A Si self-interstitial (Si_i) in zincblende Si0.5Ge0.5 (F-43m) (an ordered alloy, charge +1, spin 1/2, about C1 symmetry, nucleus: Ge with 3 Si at 2.37 to 2.44 Å and 1 Ge at 2.49 Å, 3.5 Å from the atom with the most spin) was studied in r2SCAN on HSE06 geometries (remark: this charge is never the stable one; sensitive to the k-mesh; the isotropic part lacks core polarization), where its a_iso(⁷³Ge) equals -21.6 MHz and its ⁷³Ge axial hyperfine parameter b (defined by A∥ = a + 2b) equals -6.21 MHz.

A surface Al atom (bonded to 3 O, and to Cl of the adsorbate; 0.3 Å above the adsorbate-free surface's top heavy atom; one of 3 alike) beside reacted SnCl4 (split into Cl3Sn (on Al and O) and Cl (on Al)) on bare α-Al2O3(0001) (coverage 0.73 per nm²) was studied in PBEsol ΔSCF on r2SCAN+rVV10 geometries (remark: its lab check passed, but had no case like this; its calibration, in a metal, may not carry over; other products may be lower), where its binding energy Eb of the aluminum 2p3/2 level with respect to the vacuum level of the surface without adsorbates (calibrated to one measured line) equals 79.29 eV.

Within HSE06 on r2SCAN geometries, an O atom (bonded to 2 Ga and 1 Zn; 2.92 Å from the defect) at an O vacancy holding two H (charge 0; as two H on metals; the missing O was bonded to 2 Ga and 1 Zn; nearest metals Ga at 1.7 Å, Ga at 1.9 Å, Zn at 2.0 Å, Zn at 3.8 Å and In at 3.9 Å) in amorphous InGaZnO4 (remark: such values missed their lab check; a learned potential made the glass) is found to have a ¹⁷O quadrupole coupling C_Q (eQV_zz/h) of 5.01 MHz.

Within r²SCAN, an O atom (bonded to 3 In and 1 Ga at 1.91 to 2.28 Å) in amorphous ternary oxide containing indium and gallium in a mole ratio of 3 to 1 (pristine, quenched model 2) (remark: such values missed their lab check; a learned potential made the glass) is found to have a ¹⁷O quadrupole coupling C_Q (eQV_zz/h) of 2.87 MHz and a quadrupole asymmetry parameter η of 0.41.

the reaction Ti(CH3NCH2)(N(CH3)2)3* → Ti(N(CH3)2)3* + CH3NCH2* on Al-terminated Al3Ti(110) was studied in r2SCAN+rVV10//rev-vdW-DF2 (remark: the same calculation in rev-vdW-DF2 missed its lab check; the barrier may be too low, as DFT didn't follow the whole path), where its activation energy (Ea) relative to the adsorbed reactant state equals 0.62 eV.

A C atom (in C3H7Cl2Si; bonded to 2 H and 2 C) of reacted Si(nPr)Cl3 (split into C3H7Cl2Si (on Ru) and Cl (on Ru)) on bare Ru(0001) slab (areal coverage of 0.99 per square nanometer) was studied in PBEsol ΔSCF on r2SCAN+rVV10 geometries (remark: not checked against measurements; other products may be lower), where its core-level C 1s binding-energy shift (relative to C bonded to 2 H and 2 C in gaseous Si(nPr)Cl3, after adding the adsorbate-free surface's work function) equals -1.39 eV.

Interstitial Ta (Ta_i) in dysprosium oxide (Ia-3) was studied in HSE (remark: a lower state may be missing; an unsure finite-size correction; a charge may not be stable; this method missed its lab check on levels), where its ZPL energy for hole capture by the +4 charge state equals 2.77 eV, its relaxation energy for hole capture in charge state +4 equals 1.14 eV, its mean phonon energy of the q → q + 1 hole-capture transition with q = +4 equals 63 meV, its lower bound on the Huang–Rhys factor S for hole capture in charge state +4 equals 18.2, its classical energy barrier for hole capture by multiphonon emission at charge +4 equals 0.59 eV and its PL peak position for radiative hole capture by the +4 charge state equals 1.63 eV.

H2O on W(110) precovered with 0.5 ML O in threefold hollow sites, (2×1) cell (adsorbed as the whole molecule, 0.88 per square nanometre) was studied in rev-vdW-DF2, where its shortest O-W bond length between adsorbate and surface equals 2.31 Å.